Relaxed structures from a DFT study of interstitial B at the 30° Shockley partial in Ge (Fd-3m)

They can include metastable forms and reference structures, such as a clean host or a free molecule. Learned potentials proposed many of the starting structures, and made any amorphous part.

The defect in the perfect supercell (BGe576, charge -1), relaxed in r2SCAN:
577
Lattice="20.8635 -19.6703 0 20.8635 19.6703 0 0 0 16.0607" pbc="T T T"
Ge 11.595 -10.657 -0.002
Ge 13.913 -9.839 -0.002
Ge 9.279 -6.556 -0.001
Ge 30.164 -6.474 0.01
Ge 37.16 -4.144 0.029
Ge 4.642 -3.275 -0.001
Ge 18.541 -3.286 -0.002
Ge 25.481 -3.277 -0.001
Ge 18.543 -0.828 -0.001
Ge 25.49 -0.818 0.001
Ge 32.415 -0.72 0.034
Ge 6.956 0.005 -0.002
Ge 20.86 -0.005 -0.002
Ge 27.804 0.011 0.001
Ge 20.863 2.453 -0.001
Ge 27.809 2.468 0
Ge 16.23 3.267 -0.001
Ge 23.179 3.277 -0.001
Ge 30.125 3.295 0.002
Ge 16.234 5.722 0
Ge 23.183 5.736 -0.001
Ge 30.132 5.749 0
Ge 18.55 6.546 -0.001
Ge 25.499 6.561 -0.001
Ge 32.455 6.555 -0.001
Ge 18.556 9.003 0.001
Ge 25.503 9.019 -0.001
Ge 13.923 9.728 0.037
Ge 20.872 9.83 0
Ge 27.821 9.841 -0.001
Ge 20.882 12.288 0
Ge 27.824 12.298 -0.001
Ge 16.311 13.071 0.043
Ge 23.195 13.114 -0.001
Ge 23.191 15.572 0
Ge 18.586 16.381 0.017
Ge 29.994 -4.027 0.117
Ge 32.262 -3.131 0.12
Ge 14.046 12.153 0.103
Ge 19.703 -16.398 2.005
Ge 19.709 -13.939 2.005
Ge 26.668 -13.927 2.003
Ge 15.069 -13.121 2.005
Ge 22.027 -13.116 2.005
Ge 15.072 -10.662 2.005
Ge 22.032 -10.658 2.005
Ge 28.989 -10.643 1.996
Ge 10.436 -9.835 2.006
Ge 17.39 -9.843 2.005
Ge 24.352 -9.836 2.001
Ge 10.439 -7.377 2.005
Ge 17.39 -7.384 2.005
Ge 24.355 -7.377 2.002
Ge 31.3 -7.376 1.994
Ge 12.755 -6.559 2.006
Ge 19.709 -6.565 2.005
Ge 26.677 -6.555 1.995
Ge 33.622 -6.562 1.98
Ge 5.8 -4.093 2.006
Ge 12.748 -4.1 2.005
Ge 19.698 -4.107 2.005
Ge 26.584 -4.096 2.039
Ge 33.597 -4.089 1.961
Ge 8.117 -3.276 2.006
Ge 15.064 -3.282 2.004
Ge 22.012 -3.284 2.006
Ge 35.932 -3.29 1.987
Ge 1.159 -0.821 2.005
Ge 8.115 -0.817 2.006
Ge 15.065 -0.824 2.005
Ge 22.017 -0.826 2.006
Ge 28.943 -0.784 2.03
Ge 35.926 -0.831 2.002
Ge 3.477 0.003 2.005
Ge 10.433 0.003 2.006
Ge 17.384 -0.008 2.006
Ge 24.332 0.001 2.007
Ge 38.245 -0.01 2.004
Ge 31.259 0.054 2.039
Ge 17.387 2.449 2.007
Ge 38.248 2.45 2.004
Ge 3.48 2.461 2.005
Ge 10.433 2.461 2.005
Ge 24.337 2.459 2.007
Ge 31.272 2.499 2.027
Ge 5.798 3.284 2.005
Ge 12.752 3.279 2.007
Ge 19.703 3.272 2.006
Ge 26.652 3.286 2.008
Ge 33.608 3.27 2.005
Ge 12.751 5.738 2.001
Ge 19.708 5.729 2.007
Ge 26.658 5.743 2.006
Ge 33.614 5.73 2.005
Ge 15.084 6.516 2.024
Ge 8.122 6.567 2.001
Ge 22.024 6.555 2.006
Ge 28.975 6.566 2.008
Ge 15.095 8.961 2.035
Ge 22.03 9.013 2.007
Ge 28.979 9.022 2.006
Ge 10.451 9.833 1.983
Ge 17.405 9.809 2.018
Ge 24.345 9.839 2.006
Ge 17.448 12.265 2.041
Ge 24.351 12.297 2.007
Ge 19.748 13.103 2.024
Ge 26.666 13.12 2.006
Ge 19.732 15.561 2.023
Ge 22.041 16.391 2.014
Ge 28.858 -3.231 2.089
Ge 20.864 -17.215 4.013
Ge 23.183 -16.392 4.013
Ge 16.229 -13.941 4.013
Ge 23.188 -13.933 4.013
Ge 18.547 -13.12 4.013
Ge 25.506 -13.111 4.012
Ge 11.595 -10.657 4.013
Ge 18.55 -10.662 4.013
Ge 25.51 -10.652 4.012
Ge 13.913 -9.84 4.013
Ge 20.869 -9.842 4.013
Ge 27.829 -9.832 4.008
Ge 13.914 -7.381 4.013
Ge 20.869 -7.384 4.012
Ge 27.827 -7.372 4.011
Ge 9.282 -6.555 4.013
Ge 16.231 -6.563 4.013
Ge 23.187 -6.561 4.011
Ge 30.147 -6.552 4.007
Ge 9.277 -4.097 4.013
Ge 16.219 -4.105 4.011
Ge 23.146 -4.103 4.028
Ge 30.122 -4.091 4.013
Ge 37.083 -4.106 4.007
Ge 4.646 -3.274 4.017
Ge 11.593 -3.278 4.013
Ge 18.534 -3.289 4.008
Ge 25.45 -3.276 4.039
Ge 32.452 -3.286 3.995
Ge 4.638 -0.816 4.013
Ge 11.591 -0.82 4.014
Ge 18.541 -0.832 4.011
Ge 25.483 -0.815 4.02
Ge 32.444 -0.821 4.01
Ge 39.407 -0.826 4.013
Ge 6.956 0.005 4.013
Ge 13.909 -0.004 4.014
Ge 20.856 -0.006 4.011
Ge 27.794 0.028 4.031
Ge 34.766 -0.01 4.011
Ge 6.958 2.463 4.013
Ge 13.909 2.454 4.014
Ge 20.862 2.451 4.011
Ge 27.803 2.482 4.025
Ge 34.769 2.45 4.013
Ge 9.276 3.285 4.013
Ge 16.233 3.258 4.022
Ge 23.176 3.279 4.011
Ge 30.12 3.307 4.031
Ge 37.088 3.27 4.013
Ge 9.278 5.744 4.011
Ge 16.239 5.711 4.028
Ge 23.184 5.736 4.012
Ge 30.129 5.759 4.023
Ge 18.554 6.541 4.02
Ge 11.598 6.562 4.012
Ge 25.498 6.566 4.011
Ge 32.456 6.555 4.014
Ge 11.593 9.022 4.006
Ge 18.561 8.998 4.023
Ge 25.505 9.022 4.011
Ge 13.915 9.833 4.01
Ge 20.876 9.828 4.019
Ge 27.821 9.846 4.011
Ge 13.914 12.298 4.002
Ge 20.894 12.286 4.028
Ge 27.828 12.301 4.011
Ge 16.239 13.105 4.012
Ge 23.204 13.114 4.021
Ge 23.196 15.572 4.021
Ge 18.543 16.385 4.013
Ge 20.862 19.667 4.014
Ge 19.703 -16.397 6.022
Ge 19.708 -13.938 6.021
Ge 26.665 -13.929 6.021
Ge 15.069 -13.12 6.021
Ge 22.027 -13.116 6.021
Ge 15.072 -10.662 6.021
Ge 22.03 -10.658 6.021
Ge 28.984 -10.648 6.021
Ge 10.437 -9.834 6.021
Ge 17.39 -9.843 6.021
Ge 24.349 -9.837 6.021
Ge 10.438 -7.377 6.021
Ge 17.39 -7.385 6.021
Ge 24.347 -7.378 6.021
Ge 31.301 -7.368 6.021
Ge 12.755 -6.559 6.021
Ge 19.708 -6.566 6.021
Ge 26.665 -6.556 6.021
Ge 33.624 -6.558 6.021
Ge 5.808 -4.094 6.021
Ge 12.75 -4.101 6.021
Ge 19.677 -4.108 6.021
Ge 26.649 -4.097 6.021
Ge 33.598 -4.097 6.022
Ge 8.122 -3.274 6.021
Ge 15.066 -3.285 6.021
Ge 21.981 -3.282 6.021
Ge 28.972 -3.276 6.021
Ge 35.924 -3.289 6.022
Ge 1.16 -0.821 6.022
Ge 8.116 -0.816 6.021
Ge 15.066 -0.828 6.021
Ge 22.008 -0.823 6.021
Ge 28.966 -0.814 6.021
Ge 35.926 -0.83 6.022
Ge 3.478 0.002 6.021
Ge 10.433 0.004 6.021
Ge 17.387 -0.019 6.021
Ge 24.321 0.006 6.021
Ge 31.289 -0.003 6.022
Ge 38.245 -0.008 6.022
Ge 17.393 2.434 6.021
Ge 3.48 2.461 6.021
Ge 10.433 2.463 6.021
Ge 24.33 2.465 6.021
Ge 31.289 2.46 6.021
Ge 38.248 2.451 6.022
Ge 5.798 3.282 6.021
Ge 12.753 3.28 6.021
Ge 19.707 3.265 6.021
Ge 26.64 3.304 6.021
Ge 33.611 3.272 6.022
Ge 12.752 5.739 6.021
Ge 19.715 5.721 6.021
Ge 33.614 5.732 6.021
Ge 26.652 5.757 6.021
Ge 8.121 6.562 6.021
Ge 15.072 6.553 6.021
Ge 22.029 6.551 6.021
Ge 28.968 6.584 6.022
Ge 15.071 9.017 6.021
Ge 22.037 9.008 6.021
Ge 28.977 9.034 6.021
Ge 10.441 9.841 6.021
Ge 17.393 9.828 6.021
Ge 24.351 9.837 6.021
Ge 17.394 12.289 6.021
Ge 24.366 12.294 6.021
Ge 19.714 13.109 6.021
Ge 26.677 13.119 6.021
Ge 19.704 15.568 6.021
Ge 22.024 16.391 6.022
Ge 20.864 -17.215 8.03
Ge 23.183 -16.392 8.03
Ge 16.229 -13.941 8.03
Ge 23.188 -13.933 8.03
Ge 18.547 -13.12 8.03
Ge 25.506 -13.111 8.031
Ge 11.595 -10.657 8.029
Ge 18.55 -10.662 8.03
Ge 25.51 -10.652 8.031
Ge 13.913 -9.84 8.03
Ge 20.869 -9.842 8.03
Ge 27.829 -9.832 8.034
Ge 13.914 -7.381 8.029
Ge 20.869 -7.384 8.03
Ge 27.827 -7.372 8.032
Ge 9.282 -6.555 8.03
Ge 16.231 -6.564 8.03
Ge 23.187 -6.561 8.031
Ge 30.147 -6.552 8.035
Ge 9.277 -4.097 8.03
Ge 16.22 -4.106 8.032
Ge 23.146 -4.103 8.015
Ge 30.121 -4.091 8.03
Ge 37.083 -4.106 8.036
Ge 4.646 -3.274 8.026
Ge 11.593 -3.278 8.029
Ge 18.534 -3.289 8.034
Ge 25.45 -3.276 8.004
Ge 32.452 -3.286 8.049
Ge 4.638 -0.816 8.03
Ge 11.591 -0.82 8.029
Ge 18.541 -0.832 8.031
Ge 25.483 -0.815 8.022
Ge 32.444 -0.822 8.034
Ge 39.407 -0.826 8.03
Ge 6.956 0.005 8.03
Ge 13.909 -0.004 8.028
Ge 20.856 -0.006 8.031
Ge 27.794 0.028 8.012
Ge 34.766 -0.01 8.032
Ge 6.958 2.463 8.03
Ge 13.909 2.454 8.028
Ge 20.862 2.451 8.031
Ge 27.803 2.482 8.018
Ge 34.769 2.45 8.031
Ge 9.276 3.285 8.03
Ge 16.233 3.258 8.021
Ge 23.176 3.279 8.031
Ge 30.12 3.307 8.012
Ge 37.088 3.27 8.03
Ge 9.277 5.744 8.032
Ge 16.239 5.71 8.014
Ge 23.184 5.736 8.031
Ge 30.13 5.758 8.02
Ge 18.554 6.541 8.023
Ge 11.598 6.562 8.031
Ge 25.498 6.566 8.032
Ge 32.456 6.555 8.029
Ge 11.593 9.022 8.037
Ge 18.561 8.998 8.02
Ge 25.505 9.022 8.031
Ge 13.915 9.832 8.032
Ge 20.876 9.828 8.024
Ge 27.821 9.846 8.032
Ge 13.914 12.298 8.04
Ge 20.894 12.286 8.014
Ge 27.828 12.301 8.032
Ge 16.239 13.105 8.031
Ge 23.204 13.114 8.021
Ge 23.196 15.573 8.022
Ge 18.543 16.385 8.03
Ge 20.862 19.667 8.03
Ge 19.703 -16.398 10.038
Ge 19.709 -13.939 10.038
Ge 26.668 -13.927 10.039
Ge 15.069 -13.121 10.038
Ge 22.027 -13.116 10.038
Ge 15.072 -10.662 10.037
Ge 22.032 -10.658 10.038
Ge 28.989 -10.643 10.046
Ge 10.436 -9.835 10.037
Ge 17.39 -9.843 10.038
Ge 24.352 -9.836 10.041
Ge 10.439 -7.377 10.037
Ge 17.39 -7.384 10.037
Ge 24.355 -7.377 10.04
Ge 31.3 -7.376 10.048
Ge 12.755 -6.559 10.037
Ge 19.709 -6.565 10.038
Ge 26.677 -6.555 10.047
Ge 5.8 -4.093 10.036
Ge 12.749 -4.101 10.038
Ge 19.698 -4.107 10.038
Ge 26.584 -4.096 10.004
Ge 8.117 -3.276 10.036
Ge 15.064 -3.282 10.038
Ge 22.013 -3.284 10.036
Ge 28.858 -3.231 9.953
Ge 1.159 -0.821 10.038
Ge 8.115 -0.817 10.037
Ge 15.065 -0.824 10.037
Ge 22.017 -0.826 10.036
Ge 28.943 -0.783 10.012
Ge 35.926 -0.831 10.041
Ge 3.477 0.002 10.038
Ge 10.432 0.003 10.036
Ge 17.384 -0.008 10.037
Ge 24.332 0.001 10.035
Ge 38.245 -0.01 10.04
Ge 31.259 0.053 10.005
Ge 17.387 2.449 10.035
Ge 38.248 2.45 10.039
Ge 3.48 2.461 10.038
Ge 10.433 2.461 10.038
Ge 24.337 2.459 10.036
Ge 31.272 2.498 10.016
Ge 5.798 3.284 10.038
Ge 12.752 3.279 10.036
Ge 19.703 3.272 10.037
Ge 26.652 3.286 10.035
Ge 33.608 3.27 10.039
Ge 12.751 5.738 10.041
Ge 19.708 5.729 10.035
Ge 26.658 5.744 10.036
Ge 33.614 5.73 10.038
Ge 15.084 6.515 10.018
Ge 8.122 6.567 10.042
Ge 22.024 6.555 10.037
Ge 28.975 6.566 10.035
Ge 15.095 8.961 10.007
Ge 22.03 9.013 10.035
Ge 28.98 9.022 10.036
Ge 17.405 9.809 10.024
Ge 24.345 9.839 10.037
Ge 17.448 12.265 10.001
Ge 24.351 12.296 10.036
Ge 19.748 13.103 10.019
Ge 26.667 13.12 10.037
Ge 19.732 15.561 10.021
Ge 22.041 16.391 10.029
Ge 33.623 -6.562 10.062
Ge 33.597 -4.089 10.082
Ge 35.932 -3.29 10.057
Ge 10.451 9.833 10.059
Ge 29.994 -4.028 11.925
Ge 32.263 -3.133 11.926
Ge 14.047 12.151 11.937
Ge 20.864 -17.217 12.046
Ge 23.182 -16.391 12.046
Ge 16.229 -13.944 12.046
Ge 23.19 -13.933 12.046
Ge 18.547 -13.122 12.045
Ge 25.509 -13.107 12.048
Ge 11.595 -10.657 12.044
Ge 18.551 -10.663 12.045
Ge 25.523 -10.647 12.048
Ge 13.913 -9.839 12.044
Ge 20.869 -9.842 12.045
Ge 13.914 -7.381 12.044
Ge 20.871 -7.383 12.045
Ge 9.279 -6.556 12.044
Ge 16.231 -6.562 12.044
Ge 23.189 -6.561 12.046
Ge 30.164 -6.474 12.032
Ge 9.275 -4.097 12.044
Ge 16.224 -4.104 12.044
Ge 23.17 -4.102 12.045
Ge 37.16 -4.144 12.014
Ge 4.642 -3.275 12.044
Ge 11.591 -3.278 12.045
Ge 18.541 -3.286 12.044
Ge 25.481 -3.277 12.043
Ge 4.638 -0.817 12.045
Ge 11.59 -0.82 12.044
Ge 18.543 -0.828 12.044
Ge 25.49 -0.818 12.042
Ge 39.402 -0.833 12.049
Ge 32.415 -0.721 12.01
Ge 6.956 0.005 12.044
Ge 13.908 -0.001 12.044
Ge 20.86 -0.005 12.044
Ge 27.804 0.011 12.041
Ge 34.769 2.443 12.05
Ge 6.959 2.463 12.045
Ge 13.908 2.457 12.044
Ge 20.863 2.453 12.044
Ge 27.809 2.468 12.043
Ge 9.275 3.287 12.045
Ge 16.23 3.267 12.044
Ge 23.179 3.277 12.044
Ge 30.125 3.295 12.04
Ge 37.086 3.266 12.047
Ge 16.233 5.722 12.042
Ge 23.183 5.736 12.044
Ge 30.132 5.748 12.043
Ge 18.55 6.546 12.043
Ge 11.595 6.578 12.047
Ge 25.499 6.561 12.044
Ge 32.455 6.555 12.044
Ge 18.556 9.003 12.042
Ge 25.503 9.019 12.044
Ge 13.924 9.727 12.005
Ge 20.872 9.83 12.043
Ge 27.821 9.841 12.044
Ge 20.882 12.288 12.042
Ge 27.824 12.298 12.044
Ge 16.311 13.071 11.999
Ge 23.195 13.114 12.044
Ge 23.191 15.572 12.043
Ge 18.586 16.381 12.026
Ge 20.858 19.665 12.047
Ge 27.846 -9.831 12.069
Ge 27.861 -7.368 12.058
Ge 34.765 -0.019 12.052
Ge 9.282 5.745 12.05
Ge 11.565 9.037 12.107
Ge 34.071 -6.705 14.05
Ge 19.686 -16.419 14.052
Ge 19.7 -13.953 14.052
Ge 26.68 -13.921 14.052
Ge 15.069 -13.119 14.052
Ge 22.021 -13.124 14.052
Ge 15.072 -10.661 14.052
Ge 22.029 -10.663 14.052
Ge 29.082 -10.612 14.052
Ge 10.435 -9.835 14.052
Ge 17.39 -9.841 14.052
Ge 24.349 -9.838 14.052
Ge 31.334 -9.542 14.052
Ge 10.437 -7.377 14.052
Ge 17.391 -7.383 14.052
Ge 24.355 -7.378 14.052
Ge 31.547 -6.801 14.051
Ge 12.754 -6.559 14.052
Ge 19.709 -6.563 14.052
Ge 26.674 -6.549 14.052
B 34.399 -4.708 14.052
Ge 32.462 -4.257 14.054
Ge 5.8 -4.095 14.052
Ge 12.75 -4.1 14.052
Ge 19.698 -4.105 14.052
Ge 26.646 -4.089 14.052
Ge 35.981 -3.468 14.052
Ge 8.116 -3.276 14.052
Ge 15.067 -3.282 14.052
Ge 22.011 -3.282 14.051
Ge 28.961 -3.271 14.052
Ge 35.866 -0.96 14.052
Ge 1.161 -0.822 14.052
Ge 8.115 -0.817 14.052
Ge 15.066 -0.824 14.052
Ge 22.018 -0.824 14.051
Ge 28.956 -0.814 14.052
Ge 38.189 -0.066 14.052
Ge 3.478 0.003 14.052
Ge 10.432 0.003 14.052
Ge 17.386 -0.009 14.052
Ge 24.334 0 14.052
Ge 31.267 0.03 14.052
Ge 17.388 2.448 14.052
Ge 38.228 2.409 14.052
Ge 3.483 2.462 14.052
Ge 10.433 2.461 14.052
Ge 24.337 2.459 14.052
Ge 31.279 2.479 14.052
Ge 5.8 3.289 14.052
Ge 12.751 3.282 14.051
Ge 19.705 3.271 14.052
Ge 26.652 3.286 14.052
Ge 33.607 3.274 14.052
Ge 12.749 5.739 14.052
Ge 19.708 5.729 14.052
Ge 26.657 5.743 14.052
Ge 33.614 5.733 14.052
Ge 15.076 6.538 14.052
Ge 8.131 6.594 14.052
Ge 22.025 6.554 14.052
Ge 28.974 6.566 14.052
Ge 15.082 8.991 14.052
Ge 22.029 9.012 14.052
Ge 28.978 9.022 14.052
Ge 17.398 9.816 14.052
Ge 24.346 9.837 14.052
Ge 17.414 12.272 14.052
Ge 24.352 12.295 14.052
Ge 19.724 13.105 14.052
Ge 26.667 13.117 14.052
Ge 19.721 15.563 14.052
Ge 22.033 16.39 14.052
Ge 27.846 -9.831 16.034
Ge 27.861 -7.368 16.045
Ge 11.565 9.037 15.996
Ge 20.864 -17.217 16.058
Ge 23.182 -16.392 16.058
Ge 16.229 -13.944 16.057
Ge 23.19 -13.933 16.058
Ge 18.547 -13.122 16.058
Ge 25.509 -13.107 16.055
Ge 18.551 -10.662 16.058
Ge 25.523 -10.647 16.055
Ge 20.869 -9.841 16.058
Ge 13.914 -7.381 16.059
Ge 20.871 -7.383 16.058
Ge 16.231 -6.562 16.059
Ge 23.189 -6.56 16.057
Ge 9.275 -4.097 16.059
Ge 16.224 -4.104 16.059
Ge 23.17 -4.102 16.058
Ge 11.591 -3.278 16.059
Ge 4.638 -0.817 16.059
Ge 11.59 -0.82 16.059
Ge 39.403 -0.832 16.055
Ge 13.908 -0.001 16.059
Ge 34.765 -0.019 16.052
Ge 34.77 2.443 16.054
Ge 6.959 2.463 16.058
Ge 13.908 2.457 16.059
Ge 9.275 3.287 16.059
Ge 37.086 3.267 16.056
Ge 9.282 5.745 16.053
Ge 11.595 6.578 16.056
Ge 20.858 19.665 16.057
